Calculated properties

r²SCAN+U gives Ni5O8 [R-3m, no. 166] a V/N of 10.2 Å^3/atom. r²SCAN gives Co5Al6 [Immm, no. 71] (remark: the magnetic order is undecided) a largest local moment of 0.52 Bohr magnetons, a saturation magnetic polarisation Js of 0.00 T, a magnitude of the spin polarisation of the Fermi-level density of states of 0.00 % and an energy of the lowest non-ferromagnetic order relative to the ferromagnetic state of -3 meV per magnetic atom. r²SCAN+rVV10 gives MgInAlTe4 [I-4, no. 82] a net magnetic moment μ of 0.00 Bohr magnetons per atom. r²SCAN+rVV10 gives MgZn2O3 [Imm2, no. 44] a net magnetic moment μ of 0.00 Bohr magnetons per atom. r²SCAN predicts that CaLaCoNbO6 [Pc, no. 7] has a V/N of 12.3 Å^3/atom. r²SCAN+rVV10 gives TeSe [P3_121, no. 152] a calculated density of 5.66 g/cm³, an energy relative to the most stable decomposition products of 0 meV atom⁻¹ and a cohesive energy of 2.62 eV atom⁻¹. r²SCAN+rVV10 predicts that the (100) RbH3P2O6 surface [P-1, no. 2] has a surface energy per unit area of 0.37 J m⁻². r²SCAN+rVV10 gives C2H7NS [Cc] a net magnetic moment μ of 0.00 Bohr magnetons per atom.